Computed values

According to PBEsol+DMFT, monoclinic silver chromium thiophosphate in P2/c (remark: not the ground state) has a largest paramagnetic-state d-shell local moment at long times of 3.141 μB and a largest instantaneous d-shell moment m_inst of 3.349 μB.